Simulation summary

AlTi2N3 (P3m1) by r²SCAN => energy of formation -1.72 eV/atom
Cu2 S2 Se1 Si1 (Imm2) by r²SCAN => net moment 0.00 μB/atom
O7 Sr3 (P63/mcm) by r²SCAN => largest atomic moment 0.49 μB, magnetisation 0.15 T, size of the spin polarisation at Fermi level 100 %, lead of parallel spins over the best other order 76 meV per magnetic atom
Bi1 Mo2 O10 (P21/m) by r2SCAN+rVV10 => energy of formation -1.48 eV/atom
Br4 Cu1 In1 Xe1 (P3) by r2SCAN+rVV10 => calculated least direct gap 1.31 eV
SbI2Cl (P-1) by r2SCAN+rVV10 => shear modulus 4 GPa, Young's modulus 10 GPa
Nb3P4 (C2/m) by r2SCAN+rVV10 => volume 17.8 Å³/atom
(11-21) Fe4 Nb1 W1 surface (P63mc) by r²SCAN => surface energy 2.88 J/m2
Cu2 F8 Na1 Sc1 (C2/m) by r2SCAN+U => volume 12.5 Å³/atom
anti-bixbyite beryllium phosphide by HSE06 => calculated least direct gap 1.49 eV
Hf2TiN2 (C2/m) by r2SCAN+DMFT at 600 K with a fixed double counting => magnetic ions' share of the states at the poorer edge of the gap by DMFT, taken as 0 if there is no gap or a wide band sets it 0.00 %
Sc4C3 (I-43d) by LAK => net moment 0.00 μB/atom
V2Fe4BeSi (P4/mmm) by r²SCAN => net moment 0.00 μB/atom
Cu1 Li1 Ni3 O8 (R-3m) by r2SCAN+U => largest atomic moment 1.02 μB, magnetisation 0.00 T, lead of parallel spins over the best other order -36 meV per magnetic atom
SrCoO(AsO4) (C2/c) by r2SCAN+U => energy of formation -2.00 eV/atom
Bi4 Ca4 Sn1 (Pc) by r²SCAN => density 6.11 g/cm³, energy above competing phases 81 meV/atom, cohesive energy 3.06 eV/atom